Computed values

Q: What does DFT-PBEsol give for D019 Ti3In?
A: The E_form is -0.2 eV per atom.

Task: estimate the harmonic phonons in HSE06 (as a correction to r2SCAN's) result for SrGeO3 (Pm-3m) (element: Sr).
Answer: HSE06 frequency of the softest zone-centre optic mode (negative when imaginary) 176 cm-1, HSE06 highest zone-center phonon frequency without the non-analytical correction 625 cm-1, wavenumber of the softest cell-doubling phonon with the HSE06 hybrid functional (negative when imaginary) 53 cm-1, HSE06 most negative phonon frequency (0 if no imaginary modes) 0 cm-1, maximum phonon frequency (HSE06) 830 cm-1 and average phonon frequency (HSE06) 334 cm-1

Q: What does the Boltzmann equation for a metal (on r2SCAN's electron-phonon coupling, with PBEsol's spin-orbit correction) give for TiTa5Re4 (P4/mmm, no. 123) (spin-orbit: if heavy)?
A: The r2SCAN electron-phonon resistivity at room temperature, SOC-corrected where applicable is 8.04 μΩ-cm, the ρ_el-ph (T = 300 K, lowest-resistivity direction) is 6.11 μΩ-cm, the resistivity anisotropy ρ_max/ρ_min is 3.60, the electron mean free path λ at room temperature (r2SCAN, with any SOC correction) is 20.3 nm, the electron transport relaxation time τ_tr at room temperature (Drude model, r2SCAN, incl. any SOC correction) is 28.3 fs and the line resistivity at 8 nm linewidth and 300 K (square cross-section, r2SCAN with any spin-orbit coupling correction) is 20.0 μΩ-cm.

Q: What does HSE06+D3 give for GaSbCl6 (P21/c, no. 14)?
A: The calculated minimum vertical gap between the valence and conduction bands is 4.83 eV, the mass per unit volume is 2.98 g/cm^3 and the E_compound − E_competing phases is -6 meV/atom.

Task: estimate the DFT-r2SCAN result for NaBa4Ga2B8O18Br3 (P42nm, no. 102).
Answer: E_form -2.7 eV per atom

Q: What does strained cells' stresses (r2SCAN+rVV10) give for MgAs2Te4 (R-3m, no. 166) (temperature: 300, bands: hse06, carriers: electrons, doping: 19)?
A: The longitudinal modulus used as AMSET input is 64 GPa.

Task: estimate the DFT-r2SCAN result for KGeB3 (R-3m, no. 166).
Answer: bulk elastic modulus 91 GPa

Q: What does r2SCAN, from the Fermi surface give for KTi6Bi2 (P4/mmm, no. 123)?
A: The average plasma frequency is 2.03 eV.

Task: estimate the r2SCAN+rVV10 result for γ-NaAsSe2.
Answer: bulk elastic modulus 21 GPa

Q: What does DFT-r2SCAN give for ThNiSn (P63mc, no. 186)?
A: The lattice thermal conductivity along the most conductive direction at room temperature (BTE, r2SCAN) is 2.41 W/(m·K).

Task: estimate the DFT-r2SCAN result for the (0001) surface plane of Ti6Be2C7 (R-3m, no. 166).
Answer: surface energy per unit area 1.9 J m-2

Task: estimate the Boltzmann equation in r2SCAN+rVV10 result for SnGe7Te8 (R3m, no. 160).
Answer: lattice thermal conductivity anisotropy ratio κ_max/κ_min at room temperature (BTE, r2SCAN) 1.48, κ_lat along the lowest-conductivity axis (T = 300 K, BTE, r²SCAN) 1.76 W/(m·K), mean phonon Γ/ω at room temperature (r2SCAN BTE) 1.81 % and mean phonon thermal conductivity κ_ph at room temperature calculated using r2SCAN with van der Waals corrections 2.33 W/(m·K)

Q: What does DFT-r2SCAN give for In3Ga3As2P4 (I-42d)?
A: The E_form is -0.4 eV per atom.

Task: estimate the r2SCAN+rVV10 result for Sr5Bi2O2 (P4/mmm, no. 123).
Answer: lattice thermal conductivity along the most conductive direction at room temperature (BTE, r2SCAN) 2.61 W/(m·K)

Task: estimate the DFT-HSE06 result for Ga4NbO8 (C2/m, no. 12).
Answer: calculated band-gap energy 1.5 eV

Q: What does DFT-HSE06 give for BaBOF3 (P21/c, no. 14)?
A: The calculated minimum vertical gap between the valence and conduction bands is 9.35 eV.

Q: What does DFT-r2SCAN give for Co3Pd2O9 (P-1, no. 2)?
A: The magnetic moment is 0.0 μB per atom.

Q: What does r2SCAN+rVV10, from the optical spectrum give for Pb2Bi7Se (R3m)?
A: The free-carrier plasma frequency ω_p is 2.37 eV.

Q: What does DFT-r2SCAN give for KBiTi2O6 (Pma2, no. 28)?
A: The bulk elastic modulus is 62 GPa.

Task: estimate the DFT-r2SCAN result for Nb4Tc4H (P4/mmm).
Answer: magnetic moment 0.0 μB per atom

Task: estimate the r2SCAN+U, with HSE06's ε∞ result for Sr2RhMoO6 (I4/m, no. 87).
Answer: ε(0) 20

Task: estimate the r2SCAN+rVV10 result for In5AsSe9 (P63cm).
Answer: E_form -0.6 eV per atom

Task: estimate the DFT-r2SCAN result for Hf3CN (C2/m).
Answer: mass per unit volume 12.99 g/cm^3, E_compound − E_competing phases -10 meV/atom, cohesive energy 7.64 eV per atom and density of states at the Fermi level 0.29 per eV per atom

Task: estimate the DFT-r2SCAN result for TaO(AsO4) (C2, no. 5) (remark: without LO-TO splitting).
Answer: maximum zone-center phonon frequency (no LO-TO splitting) 981 cm-1